Calculated properties

* rhombohedral molybdenum disulfide, interstitial Cl atom (Clᵢ): DD-RSH-CAM nearest-neighbour distance d_NN of Cl (neighbour: S), charge +1 1.91 Å, nearest-neighbour distance d_NN of Cl (neighbour: S), charge -1 2.50 Å
* greenockite (cadmium sulfide), interstitial Cl atom (Clᵢ): HSE06 nearest-neighbour distance d_NN of Cl (neighbour: S), charge +1 2.06 Å, nearest-neighbour distance d_NN of Cl (neighbour: Cd), charge -1 2.64 Å